First-principles data

## PbSnSe2 (R3m), sheet, 1 layer
rVV10 results
remark: doubtful
EA: 5.44 eV

## GeSc2Te4 (I-4, No. 82)
r2SCAN results
G_VRH: 4.34 GPa
E_VRH: 12.10 GPa
c11: 24.28 GPa
c12: 16.73 GPa
c13: 16.10 GPa
c33: 26.24 GPa

## La2AuCu, slab cut parallel to the (110) plane, ~8 Å thick, indexed on the ordered crystal's axes, outermost Au replaced by Pt
PBEsol results
electron work function: 3.00 eV

## aluminium telluride (Al2Te3) (Cc, No. 9), (010)-oriented surface, thickness t = 6.3 Å
sX-LDA results
computed band-gap energy: 1.40 eV
experimental value: bulk Al2Te3 (hexagonal, P63mc): band gap = 2.3 eV

## Zr2Nb3Fe (R-3m, No. 166), Mn-on-Nb substitution (Mn_Nb), 1-in-12 replacement
PBEsol results
lattice constant a: 5.452 angstrom
lattice constant c: 12.43 angstrom
mean distance between the dopant and its 12 nearest neighbours: 2.839 angstrom
per-atom volume change ΔV/V0: -1.942 %

## Zr3Fe2Ir (P4/mmm, No. 123)
PBEsol results
V/N: 16.1 A^3/atom

## (110) PdNi4 surface (I4/m, No. 87), thickness t = 8.0 Å
PBEsol results
surface energy γ: 2.67 J m⁻²

## LaYAuZn (P4mm, No. 99), neutral native Au interstitial (Au_i), 32-atom simulation cell, with respect to the elemental phases
vdW-DF-cx results
remark: doubtful: it includes the strain energy of another functional's geometry
E_form: 0.05 eV

## SrPd2Al (R-3m, No. 166), La-on-Sr substitution (La_Sr), 1-in-8 replacement
HSE06 results
remark: doubtful: it includes the strain energy of another functional's geometry
ΔE_sub: -0.45 eV

## Ag3AsO4 (R3c), H substituting for O (1-fold site), 1 in 16
MACE-MPA-0 (machine-learned potential) results
ΔE_sub: 2.28 eV

## (010) FePt3Cu2 surface (Cmmm, No. 65), thickness t = 5.8 Å
HSE06 results
net magnetization: 0.78 μB/atom

## BaPd6Sb4 (P-6m2, No. 187), neutral missing Sb atom (V_Sb) (6-fold site), simulation box of 33 atoms
r2SCAN results
electronic DOS in a window of about ±0.4 eV centered on the Fermi energy: 0.468 states/eV per atom